PBEsol ΔSCF on HSE06 geometries run on HfO2-covered Si(001), O atom (bonded to 3 Hf at 2.06 to 2.14 Å; 1.9 Å from the defect's centre; 6.9 Å into the amorphous HfO2 from the interface) at an O vacancy (charge +2; 6.6 Å into the amorphous HfO2 from the interface) in a stack (remark: atoms' shifts narrowly missed their lab check; one small model of the interface) finished: core-hole screening part of the oxygen 1s XPS peak shift from the mean position inside the defect-free amorphous HfO2 layer = -0.04 eV